According to PBEsol, the (100) surface of Mg2ZnSSe2 (space group Cmc21) (18.5 Å film) has an ionization potential (IP) of 6.1 eV.

At the LDA level, a sheet of GeSbTe3 (space group R3m) (1 layer) (remark: doubtful) shows an average DOS within approximately ±0.2 eV of the Fermi level of 0.436 states/eV per atom.

At the PBEsol level, InGaAsP (space group P1) shows a Voigt–Reuss–Hill shear modulus of 26.11 GPa, an E_VRH of 68.71 GPa, an E_mix (ref. InGaP2 and InGaAs2, both Cmmm) of 3.577 meV atom⁻¹, a ν (Hill average) of 0.316, an estimated Vickers hardness (empirical correlation) of 3.942 GPa and a longitudinal sound speed in the polycrystalline material of 4.500 km s⁻¹.

At the WC level, the (0001) surface of IrZn2Ge (space group P63/mmc) (8.2 Å film) shows an average DOS within approximately ±0.2 eV of the Fermi level of 0.245 states/eV per atom.